## Y3Mg2Al (P-3m1, #164)
PBEsol results
net magnetic moment: 0.00 μB per atom

## ThRu3Si2 (P6/mmm, #191), wavelength: 633, thickness: 10
PBE results
chroma C*: 6
share of sunlight that a flat surface absorbs: 40 %
transmittance of daylight through a film 10 nm thick: 25 %
width of the hyperbolic range of photon energy: 0.00 eV
contrast of the reflectance between polarisations at 633 nm: 6 points
mean absorption of a small sphere in water from 400 to 700 nm: 15.3 μm² per μm³

## CaPt3P (P4/nmm, #129), wavelength: 800, thickness: 10
PBEsol, from the optical spectrum results
plasma energy of the free electrons: 3.66 eV

## ScRhPd2H2 (I4/mmm, #139)
r2SCAN results
density: 8.97 g/cm³
energy above competing phases: 37 meV/atom
cohesive energy: 4.27 eV/atom
states at Fermi level: 0.11 per eV per atom

## Ti4Nb11Cu (P-43m, #215)
r2SCAN results
volume: 17.4 Å³ per atom

## Hg3I (Fdd2, #43)
r2SCAN+rVV10, from the optical spectrum results
plasma energy of the free electrons: 3.47 eV

## NaPb2SbTe4 (Cm, #8)
derived from perturbation theory for the dielectric response (r2SCAN) results
largest principal refractive index: 4.62
mean Born charge of Sb: 6.68 e

## CoIrH6 (R-3, #148), spin-restricted
r2SCAN results
calculated least direct gap: 0.78 eV